Calculated properties

1. uncovered (0001) face of ruthenium, surface Ru atom (bonded to 9 Ru, and to S of the adsorbate; level with the adsorbate-free surface's top heavy atom; one of 2 alike) beside intact adsorbed HexSH, coverage 0.99 per nm²: RPBE ΔSCF on r²SCAN+rVV10 geometries (remark: its lab check passed, but had no case like this; at best metastable, as a reacted form is lower) BE(Ru 3d5/2) relative to the Fermi edge with single-line experimental calibration 279.76 eV, Ru 3d5/2 BE shift from the substrate signal -0.24 eV